Calculated properties

| Crystal | System | Theory | Remark | H-C distance at the transition state (a bond that the reaction forms) [Å] | C-O distance at the transition state (a bond that the reaction forms) [Å] | O-H distance at the transition state (a bond that the reaction breaks) [Å] | Lower bound on the transition state's imaginary frequency [cm-1] | Zero-point correction to the transition-state energy (relative to the separated reactants) [eV] |
|---|---|---|---|---|---|---|---|---|
| methylated amorphous SiO₂ as a model for SiOCH, with 2.8 Si–CH₃ nm⁻² and 1.4 OH nm⁻² | reaction O-H* + BuCCH → O-(BuCCH·H)* (BuCCH = 1-hexyne), 1.45 nm² cell | r2SCAN+rVV10 | one patch of a glass that a learned potential made; the slab may have a lower form | 1.19 | 2.27 | 1.53 | 1125 | -0.08 |